I-42d AgAlS2(101) on Ia-3d Y3Al5O12(110) | r2SCAN+rVV10 | minimum atom–atom distance between film and substrate 1.75 Å
tetragonal K<sub>2</sub>PdCl<sub>4</sub>(111) covered by enargite-type Cu<sub>3</sub>PSe<sub>4</sub>(110) | r2SCAN+rVV10 | work of separation 0.231 J/m^2 | minimum atom–atom distance between film and substrate 2.34 Å | interface dipole Δ 0.0610 eV